the reaction SiClF* → SiF* + Cl* on Si-terminated NiSi2(111) / RPBE//rev-vdW-DF2 (remark: not checked against measurements) / reaction energy (each species adsorbed separately): -0.05 eV
4H-SiC, $\mathrm{Zn_{Si}}$, 4H polytype, charge +1, spin 3/2, on the hexagonal site of Si, about C3v symmetry, nucleus: Si with 4 C at 1.87 to 1.89 Å, 1.87 Å from the atom with the most spin, mean of 3 alike / DD-PBE0 on HSE06 geometries / net spin on the atom (in its Voronoi cell): 0.009 electrons
reaction Al(CH3CH(CH2)CH3)(acac)* → Al(acac)* + CH3CH(CH2)CH3* on Al-terminated θ-CuAl2(001), acac: acetylacetonate / harmonic transition-state theory on r2SCAN+rVV10//rev-vdW-DF2 (remark: the same calculation in rev-vdW-DF2 missed its lab check on barriers; the surface itself rearranges) / log10 of the backward rate constant in s⁻¹ (300 °C, per site at unit coverages): 8.9
2D heterojunction of monolayer MoSe$_{2}$ and polar α-In$_{2}$Se$_{3}$-structured monolayer In$_{2}$S$_{3}$, 2×2/√3×√3 interface, twist θ = 30°, polar sheet strained to commensurability, its P toward MoSe$_{2}$, contact on its CN = 4 side / optB86b-vdW (remark: not checked against measurements) / valence band offset (MoSe2's edge minus the polar layer's): 0.073 eV / valence band edge of MoSe2 relative to the vacuum below the polar layer: -6.967 eV / conduction band offset (MoSe2's edge minus the polar layer's): 0.297 eV / conduction band edge of MoSe2 relative to the vacuum below the polar layer: -5.432 eV
clean CoSi$_{2}$(111) surface with Si–Co–Si trilayer termination, C atom (bonded to 3 H and C; one of 4 alike) of intact adsorbed SiH2(NEt2)2, adsorbate coverage of 0.91 per nm² / RPBE ΔSCF on r2SCAN+rVV10 geometries (remark: its lab check passed, but had no case like this; partly dissociated, with a bond stretched by over 18%; at best metastable, as a reacted form is lower) / core-level C 1s binding energy (from the Fermi level, calibrated to one measured line): 284.54 eV
CaPtGa in Pnma, r2SCAN structure, axes b < a < c / HSE06 + Boltzmann transport with a constant mean free path (remark: not checked against measurements) / transverse orbital magnetoresistance Δρ/ρ (averaged over three axes, with field times mean free path at 100 T nm): 4.2 % / transverse orbital magnetoresistance Δρ/ρ (averaged over three axes, with field times mean free path at 1000 T nm): 75 % / longitudinal orbital magnetoresistance Δρ/ρ (averaged over three axes, with field times mean free path at 100 T nm): 2.1 % / longitudinal orbital magnetoresistance Δρ/ρ (averaged over three axes, with field times mean free path at 1000 T nm): 34 %
InGaZnO$_{4}$:B (R3m, 25% substitution on the In site, [B] = 3.1×10²¹ cm⁻³), layered Ga/Zn ordering, periodically repeated neutral impurities of C$_{s}$ symmetry, r2SCAN lattice of the pure host crystal, spin-orbit coupling not included / HSE06 on r2SCAN geometries (remark: not checked against measurements; the host is distorted throughout the cell) / band velocity relative to the undoped band's (corrected for the array's band folding, conduction band, at the level that one electron per dopant would reach): 0.93 / spectral weight kept by the unfolded band (conduction band, at the level that one electron per dopant would reach): 77 % / share of the band on B (conduction band, at the level that one electron per dopant would reach): 0.8 % / share of the band on the replaced atom before doping (conduction band, at the level that one electron per dopant would reach): 5.7 %
one Cs atom on free-standing monolayer 1H-MoS2 with one S vacancy in the upper face / r2SCAN+rVV10 (remark: this method missed its lab check) / binding energy (at its deepest site, against the free atom, positive if bound): 3.29 eV / energy relative to the free atom (at the transition state for passing through): 8.69 eV / energy relative to bulk Cs (at its deepest site): -2.52 eV / energy relative to bulk Cs (at the transition state for passing through): 9.46 eV / energy relative to an adatom on the pristine sheet (at its deepest site): -1.12 eV / energy relative to an adatom on the pristine sheet (at the transition state for passing through): 10.86 eV